First-principles data

With HISS, we obtain for a (11-20)-oriented surface of Al3CuNi (R3m) (5.5 Å slab) a calculated band gap of 0.00 eV.
Calculations on NiMoTiHf (P4mm) with r²SCAN yield a volume of 15.8 Å³ per atom.
With r²SCAN, we obtain for a (010)-oriented surface of CuAgLa2 (Pmn2_1) (15.0 Å slab) a mean distance to the nearest neighbour of 2.963 Å, a distance between the film's outermost nuclei of 14.00 Å and a shortest distance between two atoms of 2.828 Å.
Calculations on a neutral magnesium vacancy defect in Zn5MgO6 (P-4m2) (cell size N_atoms = 48) with r²SCANh yield a calculated widest gap near the Fermi level of 1.215 eV, a calculated gap between filled and empty levels of 0.607 eV, a net spin moment of the cell of 2 μB and a largest spin moment on one atom of 0.442 μB.